Crystal  Space group  Case  Functional  Remark  Result
monoclinic TaInOBr4  C2  nanosheet, thickness 1 layer  HSE06  doubtful: it includes the strain energy of another functional's geometry  formation energy per atom -1.38 eV per atom
rhombohedral BiSc2Te  R3m  neutral carbon in an interstitial position (C(i)), relative to the pure elements, supercell of 28 atoms  MACE-MPA-0 (machine-learned potential)  -  ΔE_f 1.57 eV
PbGeAs4Te8  Cm  -  rev-vdW-DF2  -  volume per atom 29.2 A^3/atom
Al2TaNbO8  C2  neutral O vacancy (site 2 of 4), 24-atom cell  HSE06  -  theoretical maximum bandgap in the neighbourhood of the Fermi energy 2.446 eV; theoretical highest occupied to lowest unoccupied eigenvalue gap 1.836 eV